DFT results

vacant Si site near the SiO2/4H-SiC interface, SiO2 on both polar faces, 3.2 Å into 4H-SiC from interface 1 (Si face, (0001), 4H-SiC/SiO2), site bonded to 4 C
functional: HISS
remark: one site in one model; shallow levels aren't counted; the defect moves or rebonds away from this site
stable charge with the Fermi level at the VBM of 4H-SiC: 2 e
stable charge with the Fermi level at the CBM of 4H-SiC: -3 e